Simulation summary

| formula | symmetry | case | method | remark | result |
|---|---|---|---|---|---|
| tetragonal MgF2 | - | at a temperature of 600 K | r2SCAN | - | a-axis phonon thermal conductivity κph 8.4 W/m·K; b-direction phonon thermal conductivity kph 8.4 W/m·K; κL along c 13 W/m·K |
| Sr2HfO4 | No. 138 | at a temperature of 300 K | r2SCAN | - | κph 2.3 W/m·K; κ_lat without phonon-isotope scattering 2.3 W/m·K; phonon thermal conductivity for a grain size of 100 nm 2.0 W/m·K; lattice thermal diffusivity αL 1.0 mm²/s; isochoric heat capacity per unit volume 2.29 MJ/(m³ K); heat-capacity-weighted mean anharmonic linewidth relative to frequency (%) 4.8 |
| KNdW2O8 | No. 12 | at a temperature of 600 K | r2SCAN | - | a-axis phonon thermal conductivity κph 1.7 W/m·K; b-direction phonon thermal conductivity kph 1.5 W/m·K; κL along c 1.7 W/m·K |
| ordered Ga1.5Al0.5O3 | No. 2 | at a temperature of 600 K | r2SCAN | - | κph 7.3 W/m·K; κ_lat without phonon-isotope scattering 7.3 W/m·K; phonon thermal conductivity for a grain size of 100 nm 5.0 W/m·K; lattice thermal diffusivity αL 2.0 mm²/s; isochoric heat capacity per unit volume 3.69 MJ/(m³ K); heat-capacity-weighted mean anharmonic linewidth relative to frequency (%) 2.6 |
| YGaIrO6 | No. 163 | at a temperature of 300 K | r2SCAN | - | a-axis phonon thermal conductivity κph 7.7 W/m·K; b-direction phonon thermal conductivity kph 7.7 W/m·K; κL along c 6.1 W/m·K |
| BaSrAs4 | Pm | at 600 K | r2SCAN+rVV10 | metallic, and in good metals electrons carry most of the heat; the lattice part leaves out scattering by electrons, so may be too high | κph 1.3 W/m·K; κ_lat without phonon-isotope scattering 1.3 W/m·K; phonon thermal conductivity for a grain size of 100 nm 1.1 W/m·K; lattice thermal diffusivity αL 0.83 mm²/s; isochoric heat capacity per unit volume 1.52 MJ/(m³ K); heat-capacity-weighted mean anharmonic linewidth relative to frequency (%) 4.3 |
| LuCuO2 | No. 166 | at a temperature of 300 K | r2SCAN | - | a-axis phonon thermal conductivity κph 19 W/m·K; b-direction phonon thermal conductivity kph 19 W/m·K; κL along c 22 W/m·K |
| rhabdophane-type YPO4 | - | at a temperature of 600 K | r2SCAN | - | a-axis phonon thermal conductivity κph 1.8 W/m·K; b-direction phonon thermal conductivity kph 1.8 W/m·K; κL along c 2.7 W/m·K |
| GdCr3(BO3)4 | No. 155 | at a temperature of 300 K | r2SCAN+U | - | κph 7.8 W/m·K; κ_lat without phonon-isotope scattering 7.9 W/m·K; phonon thermal conductivity for a grain size of 100 nm 5.7 W/m·K; lattice thermal diffusivity αL 3.0 mm²/s; isochoric heat capacity per unit volume 2.60 MJ/(m³ K); heat-capacity-weighted mean anharmonic linewidth relative to frequency (%) 1.1 |
| Zn2CrV3O8 | R-3 | at 300 K | r2SCAN+U | - | a-axis phonon thermal conductivity κph 24 W/m·K; b-direction phonon thermal conductivity kph 24 W/m·K; κL along c 25 W/m·K |
| Ca2Bi2Se5 | No. 164 | at a temperature of 600 K | r2SCAN+rVV10 | - | a-axis phonon thermal conductivity κph 1.6 W/m·K; b-direction phonon thermal conductivity kph 1.6 W/m·K |
| Mg3MoN4 | No. 12 | at a temperature of 300 K | r2SCAN | - | κph 18 W/m·K; κ_lat without phonon-isotope scattering 19 W/m·K; phonon thermal conductivity for a grain size of 100 nm 8.8 W/m·K; lattice thermal diffusivity αL 7.5 mm²/s; isochoric heat capacity per unit volume 2.43 MJ/(m³ K); heat-capacity-weighted mean anharmonic linewidth relative to frequency (%) 1.2 |
| Sr2HoNbO6 | No. 14 | at a temperature of 300 K | r2SCAN | - | a-axis phonon thermal conductivity κph 2.8 W/m·K; b-direction phonon thermal conductivity kph 2.8 W/m·K; κL along c 2.8 W/m·K |
| Cu2HgSiSeS3 | No. 8 | at a temperature of 300 K | r2SCAN | - | a-axis phonon thermal conductivity κph 1.6 W/m·K; b-direction phonon thermal conductivity kph 1.4 W/m·K; κL along c 1.1 W/m·K |
| Mn2Ge3O8 | No. 12 | at a temperature of 600 K | r2SCAN+U | - | κph 5.3 W/m·K; κ_lat without phonon-isotope scattering 5.4 W/m·K; phonon thermal conductivity for a grain size of 100 nm 4.1 W/m·K; lattice thermal diffusivity αL 1.5 mm²/s; isochoric heat capacity per unit volume 3.53 MJ/(m³ K); heat-capacity-weighted mean anharmonic linewidth relative to frequency (%) 3.8 |
| MnHfSnO6 | P42nm | at 300 K | r2SCAN+U | - | κph 15 W/m·K; κ_lat without phonon-isotope scattering 15 W/m·K; phonon thermal conductivity for a grain size of 100 nm 8.1 W/m·K; lattice thermal diffusivity αL 5.6 mm²/s; isochoric heat capacity per unit volume 2.72 MJ/(m³ K); heat-capacity-weighted mean anharmonic linewidth relative to frequency (%) 1.1 |
| CrSnO2 | P63/mmc | at 300 K | r2SCAN+U | metallic, and in good metals electrons carry most of the heat; the lattice part leaves out scattering by electrons, so may be too high | κph 26 W/m·K; κ_lat without phonon-isotope scattering 27 W/m·K; phonon thermal conductivity for a grain size of 100 nm 16 W/m·K; lattice thermal diffusivity αL 11 mm²/s; isochoric heat capacity per unit volume 2.50 MJ/(m³ K); heat-capacity-weighted mean anharmonic linewidth relative to frequency (%) 2.0 |
| Ba3Sc2O5S | No. 123 | at a temperature of 300 K | r2SCAN | - | κph 3.5 W/m·K; κ_lat without phonon-isotope scattering 3.5 W/m·K; phonon thermal conductivity for a grain size of 100 nm 2.8 W/m·K; lattice thermal diffusivity αL 1.7 mm²/s; isochoric heat capacity per unit volume 1.99 MJ/(m³ K); heat-capacity-weighted mean anharmonic linewidth relative to frequency (%) 2.6 |
| AuOCl | No. 148 | at a temperature of 300 K | r2SCAN | - | κph 3.7 W/m·K; κ_lat without phonon-isotope scattering 3.7 W/m·K; phonon thermal conductivity for a grain size of 100 nm 2.0 W/m·K; lattice thermal diffusivity αL 2.1 mm²/s; isochoric heat capacity per unit volume 1.77 MJ/(m³ K); heat-capacity-weighted mean anharmonic linewidth relative to frequency (%) 1.1 |
| EuCl3 | No. 11 | at a temperature of 300 K | r2SCAN+rVV10 | - | a-axis phonon thermal conductivity κph 1.4 W/m·K; b-direction phonon thermal conductivity kph 2.3 W/m·K; κL along c 1.3 W/m·K |
| CuWO3F2 | No. 11 | at a temperature of 300 K | r2SCAN | - | κph 3.7 W/m·K; κ_lat without phonon-isotope scattering 3.7 W/m·K; phonon thermal conductivity for a grain size of 100 nm 3.1 W/m·K; lattice thermal diffusivity αL 1.5 mm²/s; isochoric heat capacity per unit volume 2.53 MJ/(m³ K); heat-capacity-weighted mean anharmonic linewidth relative to frequency (%) 3.3 |
| Nb2O3 | No. 15 | at a temperature of 600 K | r2SCAN | metallic, and in good metals electrons carry most of the heat; by r2SCAN, their part is 11 W/(m K) at 300 K; the lattice part leaves out scattering by electrons, so may be too high | a-axis phonon thermal conductivity κph 10 W/m·K; b-direction phonon thermal conductivity kph 11 W/m·K; κL along c 9.9 W/m·K |
| Y3GaO6 | Cmc21 | at 600 K | r2SCAN | - | κph 3.0 W/m·K; κ_lat without phonon-isotope scattering 3.0 W/m·K; phonon thermal conductivity for a grain size of 100 nm 2.5 W/m·K; lattice thermal diffusivity αL 1.0 mm²/s; isochoric heat capacity per unit volume 2.93 MJ/(m³ K); heat-capacity-weighted mean anharmonic linewidth relative to frequency (%) 3.9 |
| RbEu(SO4)2 | No. 15 | at a temperature of 600 K | r2SCAN | - | κph 0.77 W/m·K; κ_lat without phonon-isotope scattering 0.77 W/m·K; phonon thermal conductivity for a grain size of 100 nm 0.74 W/m·K; lattice thermal diffusivity αL 0.31 mm²/s; isochoric heat capacity per unit volume 2.53 MJ/(m³ K); heat-capacity-weighted mean anharmonic linewidth relative to frequency (%) 6.4 |
| CoSi3P3 | No. 4 | at a temperature of 600 K | r2SCAN | - | a-axis phonon thermal conductivity κph 15 W/m·K; b-direction phonon thermal conductivity kph 15 W/m·K; κL along c 13 W/m·K |
| beta-Li5AlO4 | - | at a temperature of 600 K | r2SCAN | - | a-axis phonon thermal conductivity κph 5.0 W/m·K; b-direction phonon thermal conductivity kph 4.1 W/m·K; κL along c 4.5 W/m·K |
| Rb3FeO3 | No. 12 | at a temperature of 300 K | r2SCAN+U | - | a-axis phonon thermal conductivity κph 1.1 W/m·K; b-direction phonon thermal conductivity kph 0.72 W/m·K; κL along c 0.92 W/m·K |
| BaTbAgTe3 | No. 63 | at a temperature of 300 K | r2SCAN+rVV10 | - | a-axis phonon thermal conductivity κph 2.0 W/m·K; b-direction phonon thermal conductivity kph 0.99 W/m·K; κL along c 1.2 W/m·K |
| SrTi(BO3)2 | No. 148 | at a temperature of 300 K | r2SCAN | - | a-axis phonon thermal conductivity κph 6.5 W/m·K; b-direction phonon thermal conductivity kph 6.5 W/m·K; κL along c 3.4 W/m·K |
| RbAs | P212121 | at 300 K | r2SCAN+rVV10 | - | κph 0.57 W/m·K; κ_lat without phonon-isotope scattering 0.57 W/m·K; phonon thermal conductivity for a grain size of 100 nm 0.49 W/m·K; lattice thermal diffusivity αL 0.47 mm²/s; isochoric heat capacity per unit volume 1.20 MJ/(m³ K); heat-capacity-weighted mean anharmonic linewidth relative to frequency (%) 3.5 |
| Ca2Nb2O7 | No. 2 | at a temperature of 600 K | r2SCAN | - | a-axis phonon thermal conductivity κph 1.7 W/m·K; b-direction phonon thermal conductivity kph 1.5 W/m·K; κL along c 1.7 W/m·K |
| double perovskite Ba2MgMoO6 | - | at a temperature of 300 K | r2SCAN | - | κph 7.2 W/m·K; κ_lat without phonon-isotope scattering 7.3 W/m·K; phonon thermal conductivity for a grain size of 100 nm 4.6 W/m·K; lattice thermal diffusivity αL 2.9 mm²/s; isochoric heat capacity per unit volume 2.50 MJ/(m³ K); heat-capacity-weighted mean anharmonic linewidth relative to frequency (%) 1.8 |